Calculated properties

Crystal  Space group  Method  Remark  Result  experiment
Ce₂SeF₄  No. 166  r2SCAN+D4  the magnetic order is undecided  net moment 0.0 μB/atom  -
Er2Ni2Cd  P4/mbm  r2SCAN with the coupling to phonons  -  Sommerfeld coefficient γ in r2SCAN 12.45 mJ/(mol K²)  -
K₂ZrTeO₆  No. 225  r2SCAN+rVV10  -  energy of formation -2.3 eV/atom  -
β-K₂Hg₃Ge₂S₈  -  r2SCAN+rVV10  -  theoretical band gap 1.7 eV  band gap 2.7 eV (monoclinic)